Calculated properties

Within optB88-vdW, the Ni-Cu compound Ni5Cu7 in Cmmm is found to have a density of states within about 0.4 eV of the Fermi level of 0.922 states/eV per atom, a spin polarisation near the Fermi level of -19.25 % and a largest spin moment on one atom of 0.252 μB.